Calculated properties

wurtzite Al0.83Sc0.17N alloyed with Lu at 12.5% of the cation sites, cell and ions relaxed to zero stress, single Al34Sc8Lu6N48 SQS cell by HSE06 => static dielectric constant perpendicular to c at fixed strain 9.05, static dielectric constant parallel to c at constant strain, ε∥^S 12.26
wurtzite ZnO with 2.08% of the anions replaced by Se, Zn48O47Se supercell, zero stress by HSE06 (remark: not checked against measurements) => static dielectric constant perpendicular to c at fixed strain 8.30, static dielectric constant parallel to c at constant strain, ε∥^S 9.28